Within G0W0 from r2SCAN + r2SCAN relaxation energies, a Rh-on-Ta substitution in orthorhombic tantalum(V) nitride (on the 8f site with 6 N neighbours at a mean 2.09 Å) (remark: less sure for a partly filled d or f shell; a charge may not be stable; an unsure finite-size correction; not converged with the cell's size; not checked against measurements) is found to have a transition level above valence band (+6/+5) of -0.15 eV.
An interstitial W atom in alpha-aluminum oxide in R3̄c, rhombohedral (net spin 0 μB at charge 0 and 1 μB at charge -1) was studied in HISS (remark: one charge is never the lowest (negative U); this method missed its lab check), where its transition level above valence band (0/-1) equals 8.14 eV and its transition level below conduction band (0/-1) equals 1.30 eV.
Within rev-vdW-DF2, nitrogen adatom on free-standing single-layer 1T-ZrS₂ (remark: the same atoms are lower as another defect; such values missed their lab check) is found to have a transition level above valence band (+1/0) of 0.37 eV, a transition level below conduction band (+1/0) of 0.77 eV, a transition level relative to the vacuum level (+1/0) of -6.22 eV, a transition level above valence band (0/-1) of 0.86 eV, a transition level below conduction band (0/-1) of 0.28 eV and a transition level relative to the vacuum level (0/-1) of -5.74 eV.
Within r2SCAN, a Cr-on-Al substitution in AlN (aluminum nitride) (net spin 3 μB at charge 0 and 4 μB at charge -1) (remark: this method missed its lab check) is found to have a transition level above valence band (0/-1) of 3.29 eV and a transition level below conduction band (0/-1) of 1.62 eV.
Within G0W0 from r2SCAN + r2SCAN relaxation energies, a Pt-on-Mg substitution in ordered Mg₀.₅Zn₀.₅O in Pmc2₁, orthorhombic (an ordered alloy) (remark: spin-orbit coupling matters here, and is left out; less sure for a partly filled d or f shell; a charge may not be stable; the host's gap may be too narrow; a doubtful quasiparticle; not converged with the cell's size; not checked against measurements) is found to have a transition level above valence band (-1/-2) of 4.04 eV.
Sr on Hf's site next to a vacancy of O in HfO2 in Pca21 (in its lowest form at each charge) was studied in DD-r2SCAN (remark: not checked against measurements), where its transition level above valence band (0/-1) equals 4.68 eV, its pressure coefficient of the transition level's height above the valence band (0/-1) equals 4 meV/GPa and its pressure coefficient of the transition level's depth below the conduction band (0/-1) equals 8 meV/GPa.
Within r2SCAN+rVV10 with spin–orbit coupling, Nb substituting for Zr in free-standing monolayer 1T-ZrSe₂ (remark: depends on the cell's size; such values missed their lab check) is found to have a transition level above valence band (0/-1) of 0.61 eV, a transition level below conduction band (0/-1) of 0.08 eV and a transition level relative to the vacuum level (0/-1) of -5.22 eV.
I_Se in free-standing monolayer InSe was studied in HSE06 (remark: such values missed their lab check), where its transition level above valence band (+1/-1) equals 1.94 eV, its transition level below conduction band (+1/-1) equals 0.33 eV and its transition level relative to the vacuum level (+1/-1) equals -4.50 eV.
A pair made of interstitial O and a Zr-on-Ga substitution in beta-gallium(III) oxide in C2/m, monoclinic (in its lowest form at each charge) was studied in DD-r2SCAN (remark: not checked against measurements), where its transition level above valence band (+1/-1) equals 3.11 eV, its pressure coefficient of the transition level's height above the valence band (+1/-1) equals 11 meV/GPa and its pressure coefficient of the transition level's depth below the conduction band (+1/-1) equals 34 meV/GPa.
interstitial Ni in a bond-switching model of normal-density amorphous SiO₂ (mean over cells' lowest sites) was studied in PBEsol on r2SCAN geometries (remark: not checked against measurements; the glass is a bond-switching model), where its transition level above valence band (+2/+1) equals 0.80 eV, its transition level above valence band (+1/0) equals 2.81 eV and its transition level above valence band (0/-1) equals 5.01 eV.
Nb on La's site in cubic La2O3 in Ia-3 (on the 24d site with 6 O neighbours at a mean 2.45 Å) was studied in r2SCAN with HSE06 band edges (remark: less sure for a partly filled d or f shell; r2SCAN misplaces the host's 4f levels; the host's gap may be too narrow), where its transition level above valence band (0/-1) equals 4.46 eV and its transition level below conduction band (0/-1) equals 0.46 eV.
Within r2SCAN with HSE06 band edges + a hydrogenic model with r2SCAN's band mass, an interstitial Au atom in rutile germania in P4₂/mnm, tetragonal (remark: a lower state may be missing; spin-orbit coupling matters here, and is left out; not converged with the cell's size; less sure for a partly filled d or f shell; the host's gap may be too narrow) is found to have a transition level above valence band (+1/0) of 3.73 eV and a transition level below conduction band (+1/0) of 0.02 eV.
A pair made of Sn on a lattice site and Ga on a lattice site in Si (silicon) (in its lowest form at each charge) was studied in DD-r2SCAN (remark: the pair may not be bound), where its transition level above valence band (0/-1) equals 0.22 eV, its pressure coefficient of the transition level's height above the valence band (0/-1) equals -2 meV/GPa and its pressure coefficient of the transition level's depth below the conduction band (0/-1) equals -15 meV/GPa.
A pair made of the S vacancy and an Al-on-Zn substitution in zinc-blende ZnS (in its lowest form at each charge) was studied in HSE06 (remark: the pair may not be bound; not checked against measurements), where its transition level above valence band (+1/-1) equals 2.58 eV, its pressure coefficient of the transition level's height above the valence band (+1/-1) equals -35 meV/GPa and its pressure coefficient of the transition level's depth below the conduction band (+1/-1) equals 98 meV/GPa.
Cr on Al's site in Al7BN8 in Cm (an ordered alloy, on the 4b site with 4 N neighbours at a mean 1.90 Å) was studied in r2SCAN with HSE06 band edges (remark: less sure for a partly filled d or f shell; an unsure finite-size correction; the host's gap may be too narrow; this method missed its lab check), where its transition level above valence band (+3/+2) equals 0.74 eV and its transition level below conduction band (+3/+2) equals 4.34 eV.
A Ta-on-Si substitution in Si₂CN₄ (silicon carbodiimide nitride) in Aea2, orthorhombic was studied in G0W0 from r2SCAN + r2SCAN relaxation energies (remark: spin-orbit coupling matters here, and is left out; less sure for a partly filled d or f shell; the host's gap may be too narrow; not converged with the cell's size; not checked against measurements), where its transition level above valence band (+1/0) equals 3.77 eV and its transition level above valence band (0/-1) equals 4.67 eV.